First-principles data

Crystal, Case, Theory, Remark, ν̃_harm [cm⁻¹]
α-quartz SiO2(10-10) covered with vicinal silanols at a density of 7.6 nm⁻², "band of the O-H stretch of weakly hydrogen-bonded OH bonded to Si (one mode per cell) at the reacting site before the step O-H* + SiMe3(NMe2) → O-SiMe3* + HNMe2, supercell cross-section 1.3 nm²", HSE06-D3(BJ), such values missed their lab check in r2SCAN+rVV10, 3704